Calculated properties

[harmonic transition-state theory on rev-vdW-DF2] the reaction Ir(C2H4)(acac)* → Ir(acac)* + C2H4* on Ir(100), acac: acetylacetonate (remark: this method missed its lab check on barriers): log10(k_1/s⁻¹), forward step, T = 200 °C = -0.5, log10(k_1/s⁻¹), forward step, T = 300 °C = 1.8, log10(k_1/s⁻¹), forward step, T = 400 °C = 3.5, log10(k_rev/s⁻¹) at 300 °C, per site at unit coverages = 1.9